Computed values

When MnRuGe in P-62m is calculated with DFT (r2SCAN), the volume per atom is 14 Å3/atom.